{"compound": "Na3Ni4O8", "space_group": "P2/m, monoclinic", "method": "r²SCAN+U", "volumetric mass density [g/cm3]": 4.66, "energy relative to competing phases [meV atom⁻¹]": 11, "total DOS at the Fermi energy [per eV per atom]": 0.09}
{"compound": "VCrB", "space_group": "Cmcm, orthorhombic", "method": "PBE", "volumetric mass density [g/cm3]": 6.32, "energy relative to competing phases [meV atom⁻¹]": 52, "E_coh per atom [eV/atom]": 5.79, "total DOS at the Fermi energy [per eV per atom]": 0.46}
{"compound": "ScZrNiSi2", "space_group": "C2/m", "method": "r2SCAN", "magnetization M [Bohr magnetons per atom]": 0.00}
{"compound": "PdI2Br2", "space_group": "P2/c", "method": "HSE06", "calculated minimum vertical gap between the valence and conduction bands [eV]": 0.25}